SCAN predicts that Mo₃Ni in Pm3̄m (in the Fe₃Ni lattice) has a net magnetization of 0.00 Bohr magnetons per atom.
PBE+U gives Li₂GeMn₃O₈ in Cmc2₁ a net magnetization of 0.00 Bohr magnetons per atom.